Computed values

Task: estimate the HSE06 result for Cu<sub>3</sub>GdBa<sub>2</sub>O<sub>6</sub> (P4/mmm, No. 123) (temperature: 300) (remark: without scattering by spins).
Answer: κ<sub>ph</sub> at 300 K along the most thermally conductive direction, from the BTE at the HSE06 level 4.65 W/(m K), isotropic average of κ<sub>l</sub> at 300 K in the absence of isotopic disorder (HSE06 Boltzmann transport calculation) 3.75 W/(m K), lattice thermal conductivity along the a axis at 300 K from the Boltzmann transport equation with HSE06 4.65 W/(m K), κ<sub>L</sub> along b at 300 K (BTE, HSE06) 4.65 W/(m K) and lattice thermal conductivity along the c axis at 300 K (BTE, HSE06) 1.91 W/(m K)

Task: estimate the r2SCAN+rVV10 result for Cu2BeSiS4 (I-4).
Answer: density ρ 3.70 g cm⁻³, energy relative to the most stable decomposition products -17 meV per atom and cohesive energy per atom 4.40 eV atom⁻¹

Q: What does AMSET without the carriers' screening of phonons (r2SCAN's bands fitted to HSE06's, with spin-orbit coupling) give for MgOHF (Pnma, No. 62)?
A: The μ<sub>p</sub> at 600 K from AMSET is 1 cm²/(V s), the maximum p-type power factor at 600 K from AMSET is 1.7 μW/(cm K²), the AMSET thermopower at 600 K for 10¹⁹ cm⁻³ hole doping is 508 μV/K, the maximum p-type thermoelectric figure of merit at 600 K (assumed κ<sub>L</sub>) is 0.10, the μ<sub>h</sub> (AMSET, 600 K, second-best axis) is 0.0 cm²/(V s) and the 1/τ<sub>POP</sub> (holes, pure crystal, 600 K) is 716.9 per ps.

Q: What does r2SCAN0 give for LuAG (Al<sub>5</sub>Lu<sub>3</sub>O<sub>12</sub>)?
A: The enthalpy of formation is -3.6 eV atom⁻¹.

Q: What does G0W0 from r2SCAN (with r2SCAN's spin-orbit coupling added) give for ZnCa<sub>5</sub>O<sub>6</sub> (C2/m, No. 12)?
A: The calculated minimum direct band gap (G0W0+SOC) is 5.79 eV and the calculated offset of the smallest direct gap above the band gap in G0W0 with SOC is 0.00 eV.

Q: What does r2SCAN+U+rVV10 give for TlTiSbO6 (P312)?
A: The net magnetization is 0.0 Bohr magnetons per atom.

Q: What does PBEsol give for MnP-type WP (Pnma, No. 62)?
A: The density ρ is 12.50 g cm⁻³, the energy relative to the most stable decomposition products is 27 meV per atom and the Fermi-level density of states is 0.40 per eV per atom.
As measured, it has a density of 12.06 g/cm³ (MnP type, direct density measurement).

Task: estimate the r2SCAN result for Ir<sub>2</sub>Mg<sub>3</sub>Y<sub>4</sub> (P2/m, No. 10).
Answer: enthalpy of formation -0.5 eV atom⁻¹

Q: What does Meep, on r2SCAN give for Sc2CuSi2 (C2/m) (gap: HSE06)?
A: The two-pitch best-focus delta of the mask is 7.7 nm and the dense-line contrast of the mask is 93.5 %.

Task: estimate the r2SCAN+rVV10 result for Hf<sub>6</sub>ON (R-3, No. 148).
Answer: calculated electronic band gap 0.0 eV

Task: estimate the r2SCAN result for MgZnS2 (P-4m2).
Answer: density ρ 3.03 g cm⁻³, energy relative to the most stable decomposition products 31 meV per atom and cohesive energy per atom 3.57 eV atom⁻¹

Q: What does r2SCAN give for TaMn<sub>2</sub>Se<sub>6</sub> (C2/m, No. 12)?
A: The shear modulus of elasticity is 28 GPa and the modulus of elasticity in tension is 70 GPa.